Q: What does r2SCAN give for O5Sr3Ti (space group C2/c, no. 15) (NSP calculation)?
A: The calculated least direct gap is 3.31 eV.

Q: What does HSE06 give for Cs2O11Os2P2 (space group R32, no. 155)?
A: The calculated least direct gap is 2.27 eV, the density is 5.36 g/cm³ and the energy above competing phases is -1 meV/atom.

Task: estimate the r2SCAN result for MoN5Sc3 (space group C2/m, no. 12).
Answer: calculated least direct gap 0.74 eV

Task: estimate the HSE06 result for Mn3WO6 (space group R-3).
Answer: calculated least direct gap 3.04 eV, density 6.21 g/cm³ and energy above competing phases 18 meV/atom